Simulation summary

| compound | symmetry | theory | interband ε2 (3 eV) | interband ε2 (5 eV) |
|---|---|---|---|---|
| CuHf2Ir | P2_1/m | r²SCAN | 14 | 11 |